First-principles data

A substitutional Bi impurity at the Ta site (Bi_Ta) in hexagonal Ta2N [P-31m, no. 162] (1 in 18) was studied in DFT-PBEsol, where its ΔE_sub equals 5.11 eV.
Within SevenNet-0 (machine-learned potential), the (11-20) surface of IrRh2CoAl4 [R-3m] (8.3 Å film) is found to have an E_surf of 1.86 J/m2.